Simulation summary

## gas-phase dissociation SiH(OMe)2 → SiH(OMe) + OCH3
B2GP-PLYP-D3(BJ)//ωB97X-D3(BJ) results
remark: not checked against measurements
bond dissociation energy at 0 K: 3.39 eV

## reaction Ag(CO)(g) → Ag(g) + CO(g)
PBE0-D3(BJ)//ωB97X-D3(BJ) results
remark: not checked against measurements
bond dissociation energy at 0 K: 0.11 eV

## dissociation of InH3(PH3) into InH2(PH3) and H in the gas phase
B2GP-PLYP-D3(BJ)//ωB97X-D3(BJ) results
remark: not checked against measurements
bond dissociation energy at 0 K: 3.02 eV

## the gas-phase dissociation InH2(NHtBu) → InH2 + NHtBu
B2GP-PLYP-D3(BJ)//ωB97X-D3(BJ) results
remark: not checked against measurements
bond dissociation energy at 0 K: 3.09 eV

## gas-phase dissociation AlMe(tBu) → Al(tBu) + CH3
CCSD(T)//ωB97X-D3(BJ) results
remark: not checked against measurements
bond dissociation energy at 0 K: 1.86 eV

## dissociation of CF3COOH into CF3CO2 and H in the gas phase, parent molecule: trifluoroacetic acid
PBE0-D3(BJ)//ωB97X-D3(BJ) results
remark: not checked against measurements
bond dissociation energy at 0 K: 4.59 eV

## dissociation of CHI into CH and I in the gas phase
ωB97M-V//ωB97X-D3(BJ) results
remark: not checked against measurements; a ground state's spin is unsure
bond dissociation energy at 0 K: 2.61 eV

## gas-phase dissociation NiF(dmamp) → Ni(dmamp) + F, dmamp: 1-dimethylamino-2-methyl-2-propoxo
PBE0-D3(BJ)//ωB97X-D3(BJ) results
remark: not checked against measurements
bond dissociation energy at 0 K: 5.28 eV